crystal; system; method; remark; log10 of the reaction probability per collision from the gas (300 °C, if the layer doesn't block it)
reaction Ir(EtCp)(cod)* → Ir(cod)* + (EtCp)* on Ir(211) precovered with 7.7 NH per nm²; 1.82 nm² cell, cod: 1,5-cyclooctadiene; harmonic transition-state theory on rev-vdW-DF2; "this method missed its lab check on clean surfaces' barriers; the saddle has no imaginary mode on a rigid slab; any barrier to entering the layer is left out; DFT didn't follow the whole path; may be too fast, as any rise to the separated fragments isn't counted"; -6.1